Relaxed structures from a DFT study of an N vacancy near the interface of Si3N4 on Si(111)

They can include metastable forms and reference structures, such as a clean host or a free molecule. Learned potentials proposed many of the starting structures, and made any amorphous part.

A periodic cell (H25N82Si172, net moment 1 μB), relaxed in HSE06:
279
Lattice="11.5491 0 0 0 13.3358 0 -0.9832 0.6514 26.3475" pbc="T T T"
Si 1.626 3.399 0.477
Si 7.467 6.472 0.528
Si 11.18 6.685 0.484
Si 3.65 6.931 0.567
Si 1.796 10.184 0.629
Si 11.235 0.314 0.706
Si 5.292 3.588 0.744
Si 5.729 10.225 0.732
Si 3.487 0.188 0.763
Si 9.343 10.228 0.932
Si 9.381 3.375 0.976
Si 7.502 0.174 1.138
Si 1.678 5.691 1.191
Si 11.34 8.999 1.264
Si 7.499 8.842 1.404
Si 3.708 9.114 1.434
Si 1.577 12.391 1.48
Si 3.486 2.378 1.575
Si 7.293 2.471 1.601
Si 9.375 5.647 1.619
Si 5.457 5.754 1.556
Si 5.471 12.418 1.561
Si 11.353 2.405 1.706
Si 9.449 12.421 1.793
Si 1.696 5.692 3.672
Si 11.345 9.016 3.716
Si 7.468 8.982 3.799
Si 3.653 9.061 3.8
Si 3.564 2.388 3.919
Si 7.411 2.42 3.94
Si 5.527 5.748 3.91
Si 9.384 5.707 3.949
Si 1.641 12.396 3.854
Si 5.497 12.419 3.895
Si 11.325 2.38 4.018
Si 9.443 12.393 4.074
Si 1.713 7.909 4.533
Si 3.582 4.617 4.646
Si 9.419 7.95 4.622
Si 3.583 11.275 4.606
Si 7.436 11.252 4.596
Si 1.682 1.252 4.748
Si 5.5 1.296 4.711
Si 9.349 1.305 4.748
Si 7.439 4.624 4.718
Si 11.346 4.623 4.662
Si 5.537 7.961 4.677
Si 11.347 11.21 4.684
Si 1.709 7.912 6.927
Si 3.603 11.279 6.949
Si -0.238 4.603 7.024
Si 3.598 4.598 7.031
Si 9.394 7.941 6.984
Si 5.526 7.959 7.027
Si -0.221 11.271 7.023
Si 7.424 11.28 6.969
Si 1.688 1.269 7.092
Si 5.523 1.293 7.062
Si 9.351 1.281 7.095
Si 7.456 4.614 7.061
Si 1.704 10.146 7.714
Si 9.363 10.177 7.708
Si -0.221 6.825 7.753
Si 3.616 6.81 7.801
Si 7.447 6.843 7.786
Si 5.508 10.19 7.795
Si -0.253 13.51 7.845
Si 3.62 13.471 7.802
Si 1.665 3.505 7.86
Si 5.542 3.514 7.872
Si 9.372 3.495 7.867
Si 7.415 13.489 7.865
Si 1.703 10.183 10.034
Si 9.36 10.18 10.029
Si -0.223 6.814 10.099
Si 7.424 6.828 10.133
Si 3.635 13.463 10.137
Si 1.649 3.511 10.235
Si 9.352 3.47 10.242
Si 3.635 6.783 10.167
Si 5.504 10.191 10.158
Si -0.249 13.549 10.215
Si 5.575 3.511 10.259
Si 7.404 13.481 10.259
Si -0.238 9.077 10.692
Si 3.616 2.358 10.842
Si 3.568 9.023 10.83
Si 7.452 9.065 10.827
Si 9.363 5.733 10.859
Si 1.697 12.393 10.886
Si 9.377 12.366 10.882
Si 1.69 5.751 11.003
Si -0.278 2.434 11.132
Si 5.557 5.729 11.112
Si 5.476 12.361 11.116
Si 7.45 2.342 11.17
Si -0.263 9.08 12.974
Si 3.604 2.357 13.14
Si 3.482 9.043 13.141
Si 7.411 9.083 13.143
Si 9.359 5.791 13.174
Si 9.378 12.343 13.203
Si 1.666 12.454 13.227
Si 1.773 5.797 13.386
Si 7.464 2.298 13.647
Si -0.307 2.559 13.571
Si 5.603 5.747 13.559
Si 5.397 12.321 13.555
Si 9.384 8.037 13.833
Si -0.208 11.244 13.885
Si 1.665 1.371 14.046
Si 5.446 8.113 14.001
Si 7.448 11.247 14.012
Si 3.649 4.493 14.082
Si 1.536 8.055 14.054
Si -0.255 5.018 14.193
Si 3.383 11.117 14.167
Si 9.521 1.048 14.318
Si 5.311 1.219 14.347
Si 7.638 4.648 14.333
N 9.728 8.22 15.532
H 7.636 11.047 15.48
N 5.414 8.789 15.603
N 0.115 11.191 15.627
N 3.54 3.906 15.693
N 1.951 1.474 15.755
H 7.145 2.139 15.831
N -0.539 5.843 15.796
N 1.061 8.411 15.771
N 2.986 10.45 15.809
H 9.421 9.109 15.911
N 9.803 13.544 15.872
N 8.094 4.792 16.02
N 4.77 1.251 16.072
H 6.229 8.547 16.161
Si 3.34 2.27 16.315
Si -0.405 7.594 16.284
Si 1.314 10.088 16.305
H 1.512 0.814 16.4
Si 9.72 4.999 16.638
Si 4.292 9.592 16.62
H -0.337 3.138 16.717
Si 10.91 12.347 16.668
N 7.142 2.26 16.842
N 10.244 3.373 16.891
Si 8.73 13.332 17.223
Si 7.104 3.962 17.266
Si 4.052 4.422 17.27
H 8.211 7.877 17.35
N 7.008 12.998 17.28
Si 5.932 1.15 17.38
N 5.645 4.669 17.514
H 3.39 7.544 17.581
H 3.494 12.434 17.575
N 5.159 10.595 17.714
N 9.608 11.86 17.678
N 0.592 13.03 17.723
H 2.059 5.512 17.779
N 3.749 8.471 17.803
N 3.263 2.923 17.894
N 10.864 8.151 17.981
N 1.014 10.382 18.008
N 3.025 5.597 18.072
N 9.582 5.845 18.113
Si 6.599 11.482 18.076
H 0.229 0.512 18.205
Si 9.584 2.724 18.328
Si 9.239 7.48 18.316
N 9.339 1.034 18.45
N 3.188 12.203 18.514
N 7.748 10.277 18.581
N 8.131 3.681 18.672
Si 1.525 11.933 18.692
H 10.007 5.415 18.924
N 5.108 1.437 19.006
Si 0.104 9.301 19.006
Si 9.176 11.105 19.134
H 0.076 3.534 19.181
Si 4.707 8.563 19.208
Si 4.422 11.228 19.214
Si 3.755 2.547 19.447
N -0.648 2.892 19.468
N 5.878 12.087 19.504
H 7.302 1.02 19.563
Si 7.138 9.04 19.676
Si 3.244 5.564 19.765
N 8.428 7.872 19.762
H 1.615 1.776 19.92
Si 8.671 0.62 19.963
N 10.378 10.117 19.98
Si 7.749 4.334 20.185
N 4.111 7.109 20.179
Si 5.573 13.61 20.171
N 4.087 4.115 20.314
N 1.26 8.976 20.318
N 4.154 9.839 20.289
N 8.55 12.266 20.304
N 6.478 5.508 20.415
N 1.484 11.964 20.424
N 2.437 1.965 20.487
N 1.768 6.158 20.569
H 8.811 7.728 20.688
Si 5.906 7.026 20.76
Si 2.368 7.755 20.825
N 9.274 4.582 20.927
Si 10.327 3.172 21.043
N 9.152 1.792 21.161
N 6.827 3.285 21.229
N 7.106 9.808 21.227
N 4.351 12.925 21.25
Si 5.508 4.342 21.304
Si 1.339 10.485 21.337
N 6.485 0.742 21.578
Si 2.736 12.521 21.6
Si 10.197 9.998 21.742
Si 7.709 11.428 21.666
N 0.385 3.949 21.758
Si 0.764 5.597 21.897
Si 7.606 1.976 21.966
Si 3.784 9.722 22.067
Si 2.068 1.965 22.201
N 2.691 10.948 22.325
N 6.184 7.331 22.426
N 2.838 8.268 22.376
Si 9.438 5.094 22.51
N -0.759 6.191 22.542
N 0.129 10.375 22.477
N 9.098 11.061 22.538
Si 6.523 8.96 22.627
Si 5.478 13.131 22.553
N 9.616 8.624 22.768
N 2.402 13.677 22.758
N 5.198 4.883 22.954
N 6.575 11.918 22.97
H 2.698 5.522 23.104
N 5.051 9.681 23.131
N 0.593 1.943 23.169
N 3.324 2.67 23.265
N 9.949 3.598 23.314
N 8.082 5.587 23.337
N 1.772 5.907 23.28
Si 0.11 3.554 23.455
Si 6.428 6.042 23.529
N 7.795 1.92 23.669
Si 10.536 7.458 23.666
Si 2.034 7.559 23.775
Si 8.907 9.863 23.767
Si 3.284 1.053 24.022
N 4.947 13.872 24.007
Si 4.374 3.791 24.064
N 0.479 8.209 24.122
N 7.282 9.538 24.108
Si 0.191 9.939 24.149
Si 5.995 10.728 24.094
Si 9.139 2.67 24.549
Si 6.353 1.487 24.56
Si 0.583 1.733 24.878
N 5.564 2.91 24.95
N 10.171 10.136 24.881
H 1.996 11.238 24.927
Si 8.411 5.706 25.026
H 3.939 8.042 24.979
N 0.621 3.515 25.137
N 9.739 6.867 25.152
N 3.017 7.666 25.174
N 1.118 10.846 25.238
N 10.361 1.477 25.326
H 6.235 3.591 25.299
H 3.403 5.555 25.346
N 6.773 6.377 25.257
H 10.123 11.054 25.301
H 5.007 12.317 25.266
N 2.146 0.998 25.375
N 3.878 4.667 25.436
N 5.156 11.322 25.428
N 8.606 4.032 25.573
H 7.676 13.279 25.607
H 8.172 11.262 25.842
N 7.067 0.711 25.851

A periodic cell (H25N82Si172, charge -1), relaxed in HSE06:
279
Lattice="11.5491 0 0 0 13.3358 0 -0.9832 0.6514 26.3475" pbc="T T T"
Si 7.459 6.49 0.429
Si 11.167 6.692 0.441
Si 1.627 3.4 0.488
Si 3.637 6.948 0.518
Si 11.223 0.326 0.719
Si 5.298 3.604 0.689
Si 1.764 10.198 0.66
Si 5.69 10.219 0.712
Si 3.488 0.194 0.773
Si 9.307 10.242 0.931
Si 9.366 3.399 0.957
Si 7.492 0.187 1.137
Si 1.669 5.705 1.161
Si 11.305 9.005 1.247
Si 7.471 8.846 1.382
Si 3.678 9.114 1.437
Si 5.456 5.773 1.498
Si 1.568 12.409 1.499
Si 3.5 2.394 1.563
Si 7.281 2.486 1.583
Si 9.351 5.669 1.574
Si 5.466 12.415 1.55
Si 11.335 2.424 1.703
Si 9.436 12.431 1.797
Si 1.684 5.706 3.651
Si 11.326 9.023 3.707
Si 7.451 8.988 3.783
Si 3.638 9.064 3.8
Si 3.564 2.402 3.907
Si 7.398 2.431 3.926
Si 9.365 5.724 3.914
Si 5.521 5.761 3.866
Si 1.63 12.41 3.866
Si 5.487 12.422 3.887
Si 11.309 2.395 4.014
Si 9.431 12.402 4.077
Si 1.695 7.917 4.531
Si 3.576 4.634 4.625
Si 11.329 4.642 4.643
Si 9.402 7.959 4.615
Si 3.572 11.281 4.608
Si 7.424 11.256 4.593
Si 1.674 1.272 4.742
Si 5.493 1.302 4.705
Si 9.336 1.316 4.745
Si 7.426 4.638 4.699
Si 5.525 7.965 4.668
Si 11.334 11.217 4.685
Si 1.696 7.917 6.927
Si -0.25 4.616 7.012
Si 3.592 4.609 7.015
Si 7.445 4.623 7.047
Si 9.381 7.946 6.98
Si 5.516 7.962 7.021
Si -0.234 11.276 7.024
Si 3.591 11.284 6.952
Si 7.413 11.284 6.967
Si 1.679 1.282 7.087
Si 5.515 1.297 7.056
Si 9.339 1.29 7.092
Si 1.691 10.151 7.719
Si 9.349 10.18 7.711
Si -0.233 6.833 7.758
Si 3.606 6.816 7.802
Si 7.436 6.848 7.788
Si 5.498 10.192 7.796
Si -0.262 13.519 7.842
Si 3.609 13.479 7.802
Si 1.657 3.518 7.852
Si 5.532 3.52 7.863
Si 9.362 3.505 7.863
Si 7.406 13.494 7.866
Si 1.689 10.184 10.042
Si 9.344 10.181 10.033
Si -0.231 6.818 10.106
Si 7.415 6.83 10.137
Si 3.624 13.469 10.139
Si 1.643 3.52 10.232
Si 9.346 3.477 10.242
Si 3.63 6.785 10.172
Si 5.493 10.193 10.159
Si -0.259 13.554 10.214
Si 5.568 3.512 10.253
Si 7.397 13.485 10.261
Si -0.257 9.081 10.706
Si 3.607 2.364 10.85
Si 3.558 9.026 10.835
Si 7.438 9.065 10.841
Si 9.354 5.738 10.868
Si 1.685 12.397 10.89
Si 9.37 12.367 10.887
Si 1.685 5.756 11.013
Si -0.282 2.44 11.135
Si 5.553 5.724 11.12
Si 5.466 12.366 11.117
Si 7.444 2.348 11.171
Si -0.286 9.085 12.991
Si 3.474 9.049 13.146
Si 3.601 2.362 13.151
Si 9.356 5.8 13.186
Si 7.387 9.081 13.16
Si 9.375 12.343 13.21
Si 1.655 12.457 13.231
Si 1.779 5.805 13.399
Si -0.307 2.568 13.578
Si 5.611 5.729 13.571
Si 5.387 12.325 13.555
Si 7.466 2.301 13.651
Si 9.36 8.042 13.862
Si -0.214 11.247 13.909
Si 5.424 8.086 14.01
Si 7.437 11.251 14.013
Si 1.664 1.373 14.057
Si 3.649 4.489 14.112
Si 1.522 8.068 14.055
Si -0.254 5.037 14.201
Si 3.372 11.123 14.176
Si 9.52 1.051 14.32
Si 5.313 1.221 14.352
Si 7.663 4.64 14.363
H 7.618 11.054 15.48
N 9.677 8.204 15.568
N 5.355 8.681 15.633
N 0.111 11.201 15.646
N 3.542 3.897 15.717
N 1.961 1.463 15.762
H 7.136 2.072 15.83
N -0.533 5.858 15.801
N 1.033 8.433 15.758
N 2.979 10.457 15.803
N 9.79 13.549 15.868
N 8.153 4.74 16.044
H 9.331 9.065 15.977
N 4.786 1.245 16.075
H 6.13 8.377 16.217
Si 3.353 2.257 16.333
Si -0.419 7.618 16.294
Si 1.313 10.095 16.332
H 1.511 0.812 16.409
Si 4.273 9.567 16.631
H -0.238 3.128 16.703
Si 9.78 4.968 16.672
Si 10.891 12.351 16.687
N 7.196 2.168 16.841
N 10.341 3.344 16.889
Si 8.703 13.343 17.216
Si 7.164 3.881 17.273
Si 4.077 4.395 17.307
H 3.173 7.617 17.338
N 6.999 12.949 17.316
Si 5.937 1.101 17.397
N 5.692 4.564 17.492
H 8.216 7.767 17.572
H 3.486 12.383 17.584
N 3.54 8.484 17.72
N 5.175 10.563 17.662
N 9.561 11.851 17.652
N 0.578 13.03 17.742
N 3.285 2.887 17.913
H 2.07 5.345 17.876
N 10.875 8.184 17.978
N 0.988 10.388 18.042
N 3.033 5.548 18.116
Si 6.59 11.409 18.096
H 0.21 0.503 18.237
N 9.714 5.789 18.168
Si 9.688 2.671 18.319
N 9.388 0.996 18.449
Si 9.363 7.411 18.43
N 3.189 12.127 18.518
N 8.235 3.613 18.646
N 7.746 10.199 18.609
Si 1.518 11.935 18.719
N 5.124 1.385 19.012
H 10.052 5.304 18.989
Si -0.027 9.399 19.036
Si 9.109 11.154 19.129
H 0.173 3.464 19.203
Si 4.429 11.104 19.164
Si 3.685 8.294 19.395
Si 3.788 2.525 19.471
N -0.552 2.812 19.474
N 5.847 12.011 19.52
H 7.341 1.119 19.574
Si 3.34 5.568 19.813
Si 7.397 8.941 19.802
H 1.637 1.758 19.925
N 8.788 7.886 19.936
Si 8.681 0.632 19.958
N 4.489 6.87 19.981
N 10.297 10.269 19.991
Si 7.865 4.252 20.168
N 4.113 9.771 20.239
Si 5.561 13.544 20.177
N 4.165 4.069 20.315
N 8.48 12.293 20.294
N 6.687 5.455 20.363
Si 6.123 7.036 20.42
N 1.46 12.006 20.447
N 2.451 1.963 20.497
N 0.851 9.068 20.498
N 1.757 6.107 20.583
Si 2.007 7.829 20.714
H 9.237 7.793 20.837
N 9.384 4.511 20.909
Si 10.408 3.106 21.045
N 9.214 1.751 21.183
N 6.896 3.238 21.206
Si 5.617 4.358 21.231
N 7.148 9.836 21.241
N 4.344 12.955 21.277
Si 1.238 10.562 21.407
N 6.523 0.686 21.573
Si 2.739 12.52 21.613
Si 7.666 11.461 21.678
N 0.43 3.904 21.797
Si 10.175 10.112 21.764
Si 0.797 5.563 21.909
Si 7.643 1.935 21.96
Si 3.712 9.655 22.006
Si 2.071 1.974 22.209
N 6.315 7.337 22.183
N 2.715 8.245 22.275
N 2.674 10.935 22.316
Si 9.489 5.078 22.479
N -0.74 6.208 22.501
Si 6.508 8.938 22.566
N 0.053 10.583 22.574
N 9.043 11.131 22.586
Si 5.468 13.142 22.57
N 9.624 8.689 22.752
N 2.413 13.682 22.775
N 5.257 4.9 22.881
N 6.496 11.879 22.979
N 5.001 9.595 23.07
N 0.596 1.92 23.197
H 2.68 5.533 23.176
N 3.329 2.687 23.269
N 8.117 5.584 23.272
N 1.743 5.899 23.328
N 9.976 3.617 23.354
Si 6.472 6.097 23.364
Si 0.129 3.537 23.489
Si 10.531 7.488 23.618
N 7.817 1.906 23.668
Si 1.999 7.586 23.726
Si 8.855 9.882 23.767
Si 3.292 1.074 24.029
Si 4.42 3.825 24.004
N 4.957 13.9 24.023
N 0.452 8.261 24.095
N 7.23 9.507 24.084
Si 5.911 10.661 24.057
Si 0.129 9.987 24.179
Si 6.365 1.51 24.559
Si 9.142 2.683 24.553
Si 0.587 1.714 24.898
N 5.602 2.954 24.919
H 3.912 8.09 24.927
N 10.103 10.139 24.919
H 1.92 11.299 24.946
Si 8.399 5.724 24.959
N 6.773 6.431 25.144
N 9.733 6.88 25.109
N 2.992 7.711 25.128
N 0.64 3.495 25.165
H 6.293 3.638 25.224
H 4.951 12.272 25.222
N 10.356 1.483 25.346
H 3.408 5.573 25.298
N 1.067 10.872 25.279
H 10.045 11.067 25.316
N 2.155 0.99 25.389
N 3.905 4.696 25.381
N 5.073 11.273 25.391
N 8.577 4.056 25.557
H 7.663 13.289 25.607
H 8.116 11.283 25.848
N 7.071 0.733 25.858
